DFT results

According to PET-OMat-S (machine-learned potential), MgGa2S4 (space group P-42m) has a formation enthalpy of -0.9 eV/atom.

At the PET-OMat-S (machine-learned potential) level, Be2Pb2P3Sb (space group C2) shows a formation enthalpy of 0.0 eV/atom.

According to GGA-PBEsol, AgCu6Si (space group P-6m2) has a formation enthalpy of 0.0 eV/atom.

At the WC level, K3Ag3Sb2 (space group R-3m) (remark: doubtful: it includes the strain energy of another functional's geometry) shows a formation enthalpy of -0.3 eV/atom.

At the HSE level, Y3ZrTi2N6 (space group C2/m) shows a formation enthalpy of -1.8 eV/atom.

According to RPA@r2SCAN, LaScCo4Ni2C2 (space group I4/mmm) has a formation enthalpy of 0.0 eV/atom.

At the GGA-PBEsol level, BaPdSn (space group P63/mmc) shows a formation enthalpy of -0.6 eV/atom.

At the DFT-LDA level, Mg2Cd2SeTe3 (space group Fmm2) shows a formation enthalpy of -0.6 eV/atom.

According to HSE, Mo4C (space group I41/amd) (remark: doubtful: it includes the strain energy of another functional's geometry) has a formation enthalpy of 0.3 eV/atom.

According to r2SCAN-L, Cu2ZnSnO4 (space group C2/m) (remark: doubtful: it includes the strain energy of another functional's geometry) has a formation enthalpy of -1.2 eV/atom.

According to PET-MAD-S 1.6 (machine-learned potential), Mg2PdH4 (space group I4/mmm) has a formation enthalpy of -0.2 eV/atom.

According to HSE, LaAuMn2 (space group R3m) (remark: not the ground state) has a formation enthalpy of -0.3 eV/atom.

At the PET-MAD-S 1.6 (machine-learned potential) level, Pb2Mg2S3Se (space group Pmm2) shows a formation enthalpy of -1.0 eV/atom.

In experiments on GeTe (R3m), the formation enthalpy is -7.8 kcal/mol (298 K). At the rVV10 level, GeTe (space group R-3m) shows a formation enthalpy of -0.1 eV/atom.

According to r²SCAN, HfCu3Se2S2 (space group Cmm2) has a formation enthalpy of -0.7 eV/atom.

According to r²SCAN, RbK3I4Br2Cl2 (space group P1) has a formation enthalpy of -1.5 eV/atom.

At the optB86b-vdW level, TiV5Sb2 (space group P-4m2) shows a formation enthalpy of -0.2 eV/atom.

According to HSE, CaMgBi (space group I4/mmm) has a formation enthalpy of -0.7 eV/atom.

According to r²SCAN, BeCdSSe (space group Pmm2) has a formation enthalpy of -0.8 eV/atom.

At the DFT-LDA level, Sn5C4Ge (space group Cm) shows a formation enthalpy of 0.8 eV/atom.

According to WC, MgInBi (space group F-43m) has a formation enthalpy of -0.1 eV/atom.

At the GGA-PBEsol level, In2Al3As4Sb (space group Cm) shows a formation enthalpy of -0.3 eV/atom.

According to GGA-PBEsol, YRuZn (space group P-6m2) has a formation enthalpy of -0.2 eV/atom.

According to DFT-LDA, Ag2La3In (space group P4/mmm) (remark: doubtful: it includes the strain energy of another functional's geometry) has a formation enthalpy of -0.3 eV/atom.